r2SCAN+rVV10 predicts that a C atom (in C12H33HfN4, which has no bond to the surface; bonded to 2 H, N and C; C-N 1.46 Å, C-C 1.51 Å) of reacted Hf(NEtMe)4 (turned into C12H33HfN4 (with H from the slab, with no bond to the surface)) on H-covered Ru(0001) (θ = 1 ML, fcc sites) (coverage 0.63 per nm²) (remark: other products may be lower) has a length of the C–H bond of 1.10 Å and a vertical distance above the highest heavy atom of the adsorbate-free surface of 3.9 Å.